Simulation summary

the reaction SiH3Cl* → SiH2Cl* + H* on Ni-terminated δ-Ni2Si(100) (axes b < a < c) precovered with 5.7 Cl per nm², 1.05 nm² cell | harmonic transition-state theory on RPBE//rev-vdW-DF2 (remark: the barrier may be too high, as the path starts above the reactants' lowest state) | log10 of the reverse reaction rate per site in s⁻¹ at unit coverages and 300 °C 7.8 | common logarithm of the reaction probability per surface collision from the gas phase at 300 °C, layer blocking not included -4.3
Cl atom transfer from adsorbed AlH(CH3)2Cl to the Al-terminated NiAl(100) surface, leaving AlH(CH3)2* | harmonic transition-state theory on RPBE//rev-vdW-DF2 | log10 of the reverse reaction rate per site in s⁻¹ at unit coverages and 300 °C 7.2
the reaction Cu(CH3C(O)CHC(CH2)O)(P(CH3)3)* → Cu(P(CH3)3)* + CH3C(O)CHC(CH2)O* on Al/Cu-terminated η2-CuAl(001) (axes b < c < a) | harmonic transition-state theory on r2SCAN+rVV10//rev-vdW-DF2 (remark: the same calculation in rev-vdW-DF2 missed its lab check on barriers) | log10 of the reverse reaction rate per site in s⁻¹ at unit coverages and 300 °C 8.3
formation of SiI3* and iPr-amd* from SiI3N(C(CH3)(NCH(CH3)2))(CH(CH3)2)* on the CoSi2(110) surface terminated by Co and Si atoms, iPr-amd: N,N'-diisopropylacetamidinate | harmonic transition-state theory on RPBE//rev-vdW-DF2 | log10 of the reverse reaction rate per site in s⁻¹ at unit coverages and 300 °C -12.4 | log10 of the probability of reaction per surface impingement from the gas at 300 °C -26.8
Ir(acac)3(ad) → Ir(acac)2(ad) + acac(ad) at the iridium (100) surface, acac: acetylacetonate | harmonic transition-state theory on RPBE//rev-vdW-DF2 (remark: DFT didn't follow the whole path) | log10 of the reverse reaction rate per site in s⁻¹ at unit coverages and 300 °C -15.6 | log10 of the probability of reaction per surface impingement from the gas at 300 °C -29.2
H loss from SiH3CH3* to give SiH2CH3* and H* on the Si-terminated (112) facet of tetragonal-phase MoSi2 already carrying 6.5 Br adatoms per nm², 1.24 nm² of surface per periodic cell | harmonic transition-state theory on RPBE//rev-vdW-DF2 (remark: the surface itself rearranges; the layer rearranges into a higher form than its reference, and a lower one may exist; the layer has a lower arrangement that the search missed) | log10 of the reverse reaction rate per site in s⁻¹ at unit coverages and 300 °C 1.0
the reaction SiH4* → SiH3* + H* on Si-terminated IrSi(011) (axes b < a < c) precovered with 7.6 Si per nm², 1.57 nm² cell | harmonic transition-state theory on RPBE//rev-vdW-DF2 | log10 of the reverse reaction rate per site in s⁻¹ at unit coverages and 300 °C 1.9 | log10 of the probability of reaction per surface impingement from the gas at 300 °C -6.8
dissociation of adsorbed Ru(dmbd)(CO)2 into adsorbed Ru(CO)2 and adsorbed dmbd on Ru(0001), dmbd: 2,3-dimethylbutadiene | harmonic transition-state theory on rev-vdW-DF2 (remark: this method missed its lab check on barriers; a ligand is bound by another atom than usual; an earlier saddle may be higher; only an estimate, as no saddle converged) | log10 of the reverse reaction rate per site in s⁻¹ at unit coverages and 300 °C 1.0
HI(ads) → H(ads) + I(ads) on Mo(110) at 10.7 nm⁻² F precoverage, 1.12 nm² of surface per periodic cell | harmonic transition-state theory on rev-vdW-DF2 (remark: this method missed its lab check on clean surfaces' barriers; the layer rearranges into a higher form than its reference, and a lower one may exist; the layer has a lower arrangement that the search missed; the saddle is mainly another motion than the bond's breaking) | log10 of the reverse reaction rate per site in s⁻¹ at unit coverages and 300 °C -5.3
the reaction Mo(NH3)I2* → MoI2* + NH3* on Mo/N-terminated β-Mo2N(001) | harmonic transition-state theory on r2SCAN+rVV10//rev-vdW-DF2 (remark: the same calculation in rev-vdW-DF2 missed its lab check on barriers; the program warned about an electronic state; the barrier may be far too high, as the path may not begin at the reactant's lowest pose) | log10 of the reverse reaction rate per site in s⁻¹ at unit coverages and 300 °C 6.5
H* + Mo(OH)Cl4* → H2O* + MoCl4* on Si-terminated Mo5Si3(110) | harmonic transition-state theory on RPBE//rev-vdW-DF2 (remark: a bond is so stretched that an adsorbate may be little more than its pieces; the barrier may be far too high, as the path may not begin at the reactant's lowest pose; only an estimate, as no saddle converged; further bonds break past the saddle) | log10 of the reverse reaction rate per site in s⁻¹ at unit coverages and 300 °C 1.8
the reaction SiH3CH3* → SiH2CH3* + H* on Si-terminated C54-TiSi2(111) precovered with 5.9 I per nm², 1.36 nm² cell | harmonic transition-state theory on rev-vdW-DF2 (remark: this method missed its lab check on clean surfaces' barriers; the surface itself rearranges; the layer has a lower arrangement that the search missed; the layer rearranges into a higher form than its reference, and a lower one may exist) | log10 of the reverse reaction rate per site in s⁻¹ at unit coverages and 300 °C 4.6
bimolecular surface step Co(tmeda)Cl2* + B* → Co(tmeda)Cl* + BCl* on Co(0001), tmeda: tetramethylethylenediamine | harmonic transition-state theory on RPBE//rev-vdW-DF2 (remark: a pose with a barely broken bond is lower; the path may not begin at the reactant's pose; only an estimate, as no saddle converged; further bonds break past the saddle) | log10 of the reverse reaction rate per site in s⁻¹ at unit coverages and 300 °C -0.9
reaction W(Cp)* → W(cyclo[CCHCHCHCH])* + H* on W(110) | harmonic transition-state theory on optB88-vdW//rev-vdW-DF2 (remark: the same calculation in rev-vdW-DF2 missed its lab check on barriers; an adsorbate's ring lies on the surface, and has nearly left its metal) | log10 of the reverse reaction rate per site in s⁻¹ at unit coverages and 300 °C 4.7
HCHO(ads) → HCO(ads) + H(ads) on Rh(111) at a F precoverage of 11.9 nm⁻², 1.01 nm² of surface per periodic cell | harmonic transition-state theory on optB88-vdW//rev-vdW-DF2 (remark: the same calculation in rev-vdW-DF2 missed its lab check on clean surfaces' barriers; an adsorbed state may be short-lived; the barrier may be too high, as the path starts above the reactants' lowest state; only an estimate, as no saddle converged) | log10 of the reverse reaction rate per site in s⁻¹ at unit coverages and 300 °C 11.5
H loss from Si3H8* to give SiH3SiHSiH3* and H* on the Si-terminated (112) facet of tetragonal-phase WSi2 already carrying 12.9 O adatoms per nm², 1.24 nm² of surface per periodic cell | harmonic transition-state theory on rev-vdW-DF2 (remark: this method missed its lab check on clean surfaces' barriers; the surface itself rearranges; may include a further rebuilding of the surface) | log10 of the reverse reaction rate per site in s⁻¹ at unit coverages and 300 °C -0.4 | common logarithm of the reaction probability per surface collision from the gas phase at 300 °C, layer blocking not included -9.8